Ba2Mg2AsSbF2 (space group P4mm) by HSE06 => calculated E_gap 1.75 eV
Sn3S2Te4 (space group P3m1) by HSE06 => calculated E_gap 0.00 eV